Formula & System & Functional & Remark & Result \\
\hline
protonolysis reaction SnCl₂(g) + PH₃(g) → Sn(PH₂)Cl(g) + HCl(g) & - & PBE0-D3(BJ)//ωB97X-D3(BJ) & - & reaction enthalpy at 298 K 85.4 kJ/mol \\
gas-phase protolysis Sc(MeCp)3 + CH3OH → Sc(CH3O)(MeCp)2 + MeCpH & MeCpH: 1-methylcyclopentadiene & ωB97M-V//ωB97X-D3(BJ) & this method missed its lab check on transition metals' reaction enthalpies & reaction enthalpy at 298 K -48.5 kJ/mol; Gibbs energy of reaction at 100 °C and 1 bar -67.8 kJ/mol; Gibbs energy of reaction at 200 °C and 1 bar -72.7 kJ/mol; Gibbs energy of reaction at 300 °C and 1 bar -77.5 kJ/mol; Gibbs energy of reaction at 400 °C and 1 bar -82.2 kJ/mol \\
gas-phase ligand-exchange reaction Sn(CH₃)₄ + Si₂H₆ → SnH(CH₃)₃ + CH₃SiH₂SiH₃ & - & PW6B95-D3(BJ)//ωB97X-D3(BJ) & not checked against measurements & reaction enthalpy at 298 K -14.8 kJ/mol \\
gas-phase ligand-exchange reaction GeCl₂(CH₃)₂ + Al(CH₃)₃ → GeCl(CH₃)₃ + Al(CH₃)₂Cl & - & r2SCAN-D4//ωB97X-D3(BJ) & not checked against measurements & reaction enthalpy at 298 K -83.1 kJ/mol \\
gas-phase addition MoO2Br2 + SiH3N(CH3)2 → MoO(N(CH3)2)(SiH3O)Br2 & - & r2SCAN-D4//ωB97X-D3(BJ) & not checked against measurements & reaction enthalpy at 298 K -89.4 kJ/mol \\
protonolysis reaction SiH₂ClOH(g) + H₂O(g) → SiH₂(OH)₂(g) + HCl(g) & - & PW6B95-D3(BJ)//ωB97X-D3(BJ) & - & reaction enthalpy at 298 K -5.2 kJ/mol \\
gas-phase reaction RhF3 + H2 → RhHF2 + HF & - & CCSD(T)//PBE0-D3(BJ) & not checked against measurements; the program warned about an electronic state; a large T1 diagnostic & reaction enthalpy at 298 K -103.5 kJ/mol \\
the gas-phase protolysis SiH3F + H2 → SiH4 + HF & - & PBE0-D3(BJ)//ωB97X-D3(BJ) & - & reaction enthalpy at 298 K 103.7 kJ/mol \\
abstraction reaction Al(CH₃)₃ + CF₃ → Al(CH₂)(CH₃)₂ + CHF₃ in the gas phase & - & PBE0-D3(BJ)//ωB97X-D3(BJ) & - & reaction enthalpy at 298 K -26.0 kJ/mol \\
gas-phase ligand-exchange reaction SnCl₂ + Al(C₂H₅)₃ → Sn(C₂H₅)Cl + Al(C₂H₅)₂Cl & - & PBE0-D3(BJ)//ωB97X-D3(BJ) & not checked against measurements & reaction enthalpy at 298 K -19.8 kJ/mol \\
Rh(CH₂CHCH₂)₃ + Si₂Cl₆ → Rh(CH₂CHCH₂)₂(SiCl₃) + SiCl₃CH₂CHCH₂ (silylation, gas phase) & - & ωB97M-V//ωB97X-D3(BJ) & not checked against measurements & reaction enthalpy at 298 K -115.4 kJ/mol; Gibbs energy of reaction at 100 °C and 1 bar -124.0 kJ/mol; Gibbs energy of reaction at 200 °C and 1 bar -126.3 kJ/mol; Gibbs energy of reaction at 300 °C and 1 bar -128.6 kJ/mol; Gibbs energy of reaction at 400 °C and 1 bar -130.9 kJ/mol \\
gas-phase abstraction Ti(CH3)2Cp2 + O → Ti(CH2)(CH3)Cp2 + OH & - & PBE0-D3(BJ)//ωB97X-D3(BJ) & the same calculation in ωB97M-V missed its lab check on transition metals' reaction enthalpies & reaction enthalpy at 298 K -32.7 kJ/mol \\
gas-phase ligand-exchange reaction RuH(O)F₃ + SiH₄ → RuH₂(O)F₂ + SiH₃F & - & ωB97M-V//ωB97X-D3(BJ) & not checked against measurements; a species has a lower, rearranged form & reaction enthalpy at 298 K -168.0 kJ/mol; Gibbs energy of reaction at 100 °C and 1 bar -174.4 kJ/mol; Gibbs energy of reaction at 200 °C and 1 bar -176.1 kJ/mol; Gibbs energy of reaction at 300 °C and 1 bar -177.9 kJ/mol; Gibbs energy of reaction at 400 °C and 1 bar -179.6 kJ/mol \\
abstraction reaction H + Al(N(CH₃)₂)3 → Al(CH₃NCH₂)(N(CH₃)₂)2 + H₂ (gas phase) & - & PBE0-D3(BJ)//ωB97X-D3(BJ) & - & reaction enthalpy at 298 K -51.0 kJ/mol \\
gas-phase ligand-exchange reaction SiHBr₃ + BH₃ → SiH₂Br₂ + BH₂Br & - & CCSD(T)//ωB97X-D3(BJ) & not checked against measurements & reaction enthalpy at 298 K -5.2 kJ/mol \\
gas-phase abstraction step [Ru(cymene)(chd)] + CH₃ → [Ru(cyclo[C(C(CH₃)₂)CHCHC(CH₃)CHCH])(chd)] + CH₄ & chd: 1,3-cyclohexadiene, cymene: p-cymene & r2SCAN-D4//ωB97X-D3(BJ) & the same calculation in ωB97M-V missed its lab check on transition metals' reaction enthalpies & reaction enthalpy at 298 K -78.7 kJ/mol \\
homogeneous gas reaction ScBr₃ + GeH₂ → Sc(GeH₂Br)Br₂ (bond insertion) & - & PBE0-D3(BJ)//ωB97X-D3(BJ) & the same calculation in ωB97M-V missed its lab check on transition metals' reaction enthalpies; the bond is only partly broken in the product & reaction enthalpy at 298 K -158.0 kJ/mol \\
the gas-phase protolysis Co(CH2CHCH2)(CO)3 + HI → CoI(CO)3 + CH3CHCH2 & - & PBE0-D3(BJ)//ωB97X-D3(BJ) & the same calculation in ωB97M-V missed its lab check on transition metals' reaction enthalpies & reaction enthalpy at 298 K -92.5 kJ/mol \\
homogeneous gas-phase addition reaction Ir(acac)(1,5-COD) + CH₃OH → IrH(CH₃O)(acac)(1,5-COD) & acac: acetylacetonate, cod: 1,5-cyclooctadiene & PBE0-D3(BJ)//ωB97X-D3(BJ) & the same calculation in ωB97M-V missed its lab check on transition metals' reaction enthalpies; a species has a lower, rearranged form & reaction enthalpy at 298 K 39.2 kJ/mol \\
gas-phase ligand exchange Pt(acac)2 + SiH(CH3)3 → PtH(acac) + Si(CH3)3(OC(CH3)(CHC(CH3)(O))) & acac: acetylacetonate & ωB97M-V//ωB97X-D3(BJ) & not checked against measurements & reaction enthalpy at 298 K 101.5 kJ/mol; Gibbs energy of reaction at 100 °C and 1 bar 73.6 kJ/mol; Gibbs energy of reaction at 200 °C and 1 bar 66.8 kJ/mol; Gibbs energy of reaction at 300 °C and 1 bar 60.0 kJ/mol; Gibbs energy of reaction at 400 °C and 1 bar 53.3 kJ/mol \\
gas-phase ligand-exchange reaction Ti(CH₃)Cl₃ + AlI₃ → Ti(CH₃)Cl₂I + AlClI₂ & - & PBE0-D3(BJ)//ωB97X-D3(BJ) & not checked against measurements & reaction enthalpy at 298 K 5.4 kJ/mol \\
the gas-phase ligand exchange CuCl + Ga(CH3)3 → Cu(CH3) + Ga(CH3)2Cl & - & PW6B95-D3(BJ)//ωB97X-D3(BJ) & not checked against measurements & reaction enthalpy at 298 K -12.0 kJ/mol \\
protonolysis reaction In(OH)Cl₂(g) + H₂O(g) → In(OH)₂Cl(g) + HCl(g) & - & PBE0-D3(BJ)//ωB97X-D3(BJ) & - & reaction enthalpy at 298 K 83.0 kJ/mol \\
gas-phase abstraction SiH(N(CH3)2)3 + NH2 → Si(N(CH3)2)3 + NH3 & - & PW6B95-D3(BJ)//ωB97X-D3(BJ) & - & reaction enthalpy at 298 K -57.4 kJ/mol \\